DFT results

Within rev-vdW-DF2, NaTlSeTe (#24) (remark: doubtful: it includes the strain energy of another functional's geometry) is found to have a formation enthalpy of -0.41 eV per atom.

Within HSE06, MoWAl (#42) is found to have a formation enthalpy of -0.07 eV per atom.

Within PBEsol, K2Ca2SbAs (P4mm) is found to have a formation enthalpy of -0.82 eV per atom.

Ti₆Ga₂C (#123) was studied in r2SCAN, where its formation enthalpy equals -0.55 eV per atom.

LiMgVO₄ (#63) was studied in r2SCAN, where its formation enthalpy equals -2.78 eV per atom.

NbTi₂C₂N (#38) was studied in PBEsol, where its formation enthalpy equals -0.61 eV per atom.

In5NAs4 (Imm2) was studied in PBEsol, where its formation enthalpy equals -0.07 eV per atom.

Within r2SCAN, LiZnGe (F-43m) is found to have a formation enthalpy of 0.12 eV per atom.

Within r²SCAN+D3(BJ), K₂NaVO₈ (#121) is found to have a formation enthalpy of -1.42 eV per atom.

Within r²SCAN+SOC, Ta₄W₂Ru₃ (#164) is found to have a formation enthalpy of -0.16 eV per atom.

ordered Sr₀.₅Ca₀.₅PdGa (#164) was studied in HSE06, where its formation enthalpy equals -0.73 eV per atom.

VCrB (#46) was studied in PBEsol, where its formation enthalpy equals -0.52 eV per atom.

BeZnSe2 (I-42d) was studied in LDA, where its formation enthalpy equals -0.73 eV per atom.

Within LDA, Ga2AlBSb4 (P3m1) is found to have a formation enthalpy of 0.14 eV per atom.

Within PBEsol, La₂TeSeO₆F₂ (#1) is found to have a formation enthalpy of -2.44 eV per atom.

Within PBEsol, NaIn₂GaBr₄ (#10) is found to have a formation enthalpy of -0.89 eV per atom.

MgY₂ (#123) was studied in r2SCAN, where its formation enthalpy equals -0.07 eV per atom.

Ca₂CdSnN (#123) was studied in TM, where its formation enthalpy equals -0.54 eV per atom.

Ba2Al3Sn (Pmm2) was studied in vdW-DF-C09 (remark: doubtful: it includes the strain energy of another functional's geometry), where its formation enthalpy equals -0.45 eV per atom.

Within r2SCAN, Ba₂Au (#225) is found to have a formation enthalpy of -0.53 eV per atom.

SnGeO₃ (#148) was studied in r²SCAN+rVV10, where its formation enthalpy equals -1.72 eV per atom.

Within r2SCAN, LiCd₂InTe₄ (#121) is found to have a formation enthalpy of -0.68 eV per atom.

Within r2SCAN, TlIn₃Br₄ (#65) is found to have a formation enthalpy of -0.86 eV per atom.

Sr₂NiZnN (#123) was studied in LDA, where its formation enthalpy equals -0.53 eV per atom.